Computed values

Task: estimate the r²SCAN-D4//ωB97X-D3(BJ) result for gaseous NiHI (name: hydridoiodonickel) (remark: not checked against measurements; an electronic state is unsure; probably a little low, as the bonds to iodine come out too short).
Answer: vertical electron affinity 2.24 eV

Q: What does PBE0-D3(BJ)//ωB97X-D3(BJ) give for gaseous PhCHO (name: benzaldehyde) (remark: not checked against measurements)?
A: The vertical electron affinity is 0.24 eV and the anion vertical detachment energy is 0.70 eV.